First-principles data

With hybrid DFT (HSE06), we obtain for Ag at the Ni position in MnNi$_{2}$Al$_{4}$ (R$\bar{3}$m) (substituted fraction x = 1/8) a maximum atom-resolved spin moment of 3.725 μ_B.

Calculations on the (100) surface of Zn$_{4}$O$_{3}$S (I$\bar{4}$2m) (7.2 Å thin film) with hybrid DFT (HSE06) yield a calculated direct band gap of 1.195 eV.

Calculations on the (100) surface of ScNbSi (I4/mmm) (5.7 Å thin film) with hybrid DFT (HSE06) (remark: doubtful: it includes the strain energy of another functional's geometry) yield a specific surface energy of 2.07 J m⁻².

With DFT (r2SCAN), we obtain for a neutral missing Zn atom in La$_{5}$Ru$_{2}$Zn (Fmmm) (32-atom supercell) a mean radial displacement of the defect's first coordination shell (positive outward) of 0.054 Å and a maximum change in position of a host atom of 0.205 Å.